DFT results

transition-state theory on optB88-vdW//r2SCAN+rVV10 run on amorphous SiO2 with 4.1×10¹⁴ OH/cm², HfCl4 adsorbed on a full inhibitor layer of (dimethylamino)trimethylsilane (bound by SiMe3(NMe2) + H* → SiC3H9* + C2H7N; 2.8 per nm²), less one molecule per cell,, slab cell with a surface area of 1.45 nm² (remark: not checked against measurements; one patch of a glass that a learned potential made; the slab has a lower form; with estimated vibrations) finished: Arrhenius activation energy of molecular desorption at 250 °C = 0.97 eV, common logarithm of k_des in s⁻¹ for the molecularly adsorbed species leaving intact at 150 °C = 5.9, common logarithm of k_des in s⁻¹ for the molecularly adsorbed species leaving intact at 250 °C = 8.1, common logarithm of k_des in s⁻¹ for the molecularly adsorbed species leaving intact at 350 °C = 9.6